Computed values

We ran HSE06+SOC on GaSb/In0.25Ga0.75As0.375Sb0.625 on GaSb(110) and found that its electron barrier from the first layer into the second is -0.490 eV, its hole barrier from the first layer into the second is 0.130 eV, its calculated first layer's gap is 0.593 eV and its calculated second layer's gap is 0.233 eV.
When the CuAl2/Si (001) interface is calculated with r²SCAN, the interface energy is 1.04 J/m².
When RhSn2 on Si(110) is calculated with r²SCAN, the interface energy is 0.59 J/m².
When the I-42m Cu2ZnGeS4 (001)/Fm-3m Cs2PbCl6 (100) interface is calculated with r²SCAN+rVV10, the work of separation is 0.30 J/m², the shortest distance across is 2.27 Å and the interface dipole is 0.16 eV.
When Rh(001) on La2O3(0001) (A-type sesquioxide structure) is calculated with r²SCAN+rVV10, the spacing is 1.69 Å.
We ran r²SCAN+rVV10 on the interface between Zr (0001) and KBr (110) (remark: this method failed a lab check: a work of adhesion's change between two substrates) and found that its work of separation is 0.65 J/m², its work of adhesion (at most twice the metal's surface energy) is 0.65 J/m² and its contact angle is 132 degrees.
We ran r²SCAN+rVV10 with HSE06 band edges on a P4/nmm BaHfN2 (001)/I4_1/amd ScPO4 (110) heterostructure and found that its valence offset (film less substrate) is 5.44 eV and its conduction offset (film less substrate) is 0.87 eV.
We ran r²SCAN with HSE06 band edges on the VP4/c-BN (001) interface (remark: this method failed its lab check) and found that its electron barrier is 3.25 eV and its hole barrier is 2.54 eV.